DFT results

[DFT (PBEsol)] Pb3SeSTe (space group C2/c): V/N = 29.1 A^3/atom
[HISS] Nb₃NiSe₆ (space group P6₃22), point defect Co(Ni), 1 out of 4 (remark: not the ground state): total magnetization of the cell = 8.576 μ_B, largest local magnetic moment (spin contribution) = 2.503 μ_B
[SOGGA] NiAl₄(110) (space group I4/mmm), 7.8 Å thin film: surface energy per unit area = 1.59 J m-2
[DFT (PBEsol)] ScZr2Rh4Zn (space group R-3m), (11-20) surface, 6.7 Å film: density of states within about 0.2 eV of the Fermi energy = 0.685 states/eV per atom
[TASK] B1 SrS: computed VBM–CBM gap = 3.98 eV; vs expt.: band gap 4.1 eV (298 K)
[vdW-DF2] PdCoO₂ delafossite, point defect Hf(Pd), 1 out of 7: ΔE_sub = -3.97 eV
[r2SCAN meta-GGA] Fe₃Ni(0001) (space group R-3m), 6.5 Å thin film: density of states within about 0.2 eV of the Fermi energy = 0.590 states/eV per atom, near-E_F spin polarization = -60.65 %, largest local magnetic moment (spin contribution) = 3.137 μ_B
[r2SCAN meta-GGA] Mn₃FeNi₁₂ (space group Cmmm), point defect v(Mn)⁰ (site 1 of 2), 32-atom cell, chemical potentials of the pure elements: E_form = 2.92 eV